Simulation summary

Q: What does DFT-r2SCAN give for ZrTeSe (#1) (P1 ordered phase, 54% dissimilar pairs)?
A: The density of states within about 0.4 eV of the Fermi level is 0.310 states/eV per atom.

Q: What does MS2 give for Mg5TeSe4 (Immm)?
A: The hole mass (harmonic mean over directions) is 0.444 m_e.

Q: What does DFT-HSE06 give for Mn<sub>4</sub>PAs<sub>3</sub> (#6) ([001] axis strained uniaxially by +3.6%)?
A: The net moment is 1.46 μB/atom.

Task: estimate the DFT-r2SCAN result for K<sub>2</sub>PbSnGeS<sub>4</sub> (#8).
Answer: volume 27.0 Å³/atom

Q: What does DFT-PBEsol give for Ga<sub>4</sub>AlP<sub>5</sub> (#160) (biaxial ε<sub>∥</sub> = +0.8%, (0001) plane)?
A: The volume is 20.4 Å³/atom.

Task: estimate the mBJ result for BaMn<sub>2</sub>F<sub>6</sub> (#162).
Answer: largest spin moment on one atom 4.643 μB

Task: estimate the PET-OMat-S (machine-learned potential) result for CoPd<sub>5</sub> (#65).
Answer: shear modulus (Hill average) 57.27 GPa, Young's modulus (Hill average) 153.0 GPa, Poisson's ratio (Hill average) 0.336, longitudinal speed of sound in a polycrystal 4.565 km/s, transverse speed of sound in a polycrystal 2.269 km/s and elastic Debye temperature 309.4 K

Q: What does DFT-PBEsol give for ZnSnP<sub>14</sub> (#62) ([010] axis strained uniaxially by -3%) (remark: doubtful)?
A: The energy relative to the unstrained cell is 9.160 meV/atom.

Task: estimate the PET-OMat-S (machine-learned potential) result for Lu<sub>6</sub>MnAs<sub>2</sub> (#189).
Answer: shear modulus (Hill average) 33.53 GPa, Young's modulus (Hill average) 85.12 GPa, elastic constant C11 102.2 GPa, elastic constant C12 52.38 GPa, elastic constant C13 42.42 GPa and elastic constant C33 80.93 GPa

Task: estimate the DFT-r2SCAN result for MgV2O4 (Cmcm) (spins ferromagnetic).
Answer: lattice constant a 2.831 Å, lattice constant b 9.597 Å, lattice constant c 9.848 Å, density 4.722 g/cm³ and mean distance to the nearest neighbour 1.991 Å
As measured, MgV2O4 (spinel, Fd-3m) has a density of 4.246 g/cm³ (X-ray density).

Q: What does DFT-HSE06 give for Ag<sub>2</sub>HgSiOTe<sub>3</sub> (#8)?
A: The theoretical band gap is 1.07 eV.

Q: What does DFT-HSE06 give for Cd3HfRh8 (P3m1)?
A: The volume is 15.9 Å³/atom.